Simulation summary

Formula, Symmetry, System, Method, Remark, Result
Mg4SbSn, No. 123, -, HSE06, without LO-TO splitting, highest zone-center phonon 227 cm-1
PdPtAgAl, I4/mmm, on the lattice of PdPtAgGa, PBEsol, -, lowest optical phonon at the zone centre (negative if imaginary) 86.29 cm⁻¹
Ga2NbZr3, No. 42, -, HSE12, -, theoretical band gap 0.00 eV
chalcopyrite As2MgSi, No. 122, -, PBEsol+D3(BJ)-ATM, -, volume 22.7 Å³/atom